First-principles data

Bi2O2Te (I4/mmm), H substituting for O, 10% H / DFT-PBEsol / lattice constant a 3.974 Å / length of lattice vector c 12.59 Å / ⟨d⟩ from the doped site to its 4 NNs 2.417 Å / relative change in mean atomic volume 0.005 %
(10-10) BaCoO2 surface (P3_121), 6.6 Å slab / DFT-HSE06 / theoretical energy band gap 2.9 eV
LuPtSi (Fdd2) / DFT-r2SCAN / electronic density of states near the Fermi level (within about 0.4 eV) 0.512 states/eV per atom
MoTe2 (P-6m2) / rVV10 / conduction-band effective mass 0.56 m_e
BaCuSn (P6_3/mmc), Ni dopant on a Cu site, substituted fraction x = 1/8 / DFT-HSE06 / electronic density of states near the Fermi level (within about 0.4 eV) 0.611 states/eV per atom
Si5C7 (Pm), neutral C vacancy (site 6 of 7), 24-atom cell / r²SCAN0 / theoretical largest energy gap near the Fermi level 1.118 eV / theoretical E_LUMO − E_HOMO 1.118 eV
AgIn4AlTe8 (P-42m), Bi dopant on a Te site (next to 1 Ag and 2 In), substituted fraction x = 1/16 / DFT-r2SCAN / lattice constant a 6.268 Å / length of lattice vector c 12.58 Å / ⟨d⟩ from the doped site to its 3 NNs 2.897 Å / relative change in mean atomic volume -0.158 %
Ti2WAl (Fm-3m), Hf dopant on a Ti site, substituted fraction x = 1/16 / rev-vdW-DF2 (remark: doubtful: it includes the strain energy of another functional's geometry) / substitution energy 0.4 eV
Hf2Zr2VSe10 (C2/m), freestanding sheet, 2 layers thick / r²SCAN+D3(BJ) / cleavage energy Ecl 0.4 J/m²
NaLi2MoO3F3 (R3) / DFT-PBEsol (remark: doubtful) / conduction-band effective mass 4.74 m_e
CoPdNi4 (P4mm) / DFT-PBEsol / shear sound speed (polycrystalline) 3.217 km s⁻¹ / elastic-constant Debye temperature TD 478.5 K
(100) CuCd2InS4 surface (I-42m), 11.3 Å slab / PBEsol+D3 (remark: doubtful: it includes the strain energy of another functional's geometry) / surface energy per unit area 1.2 J/m²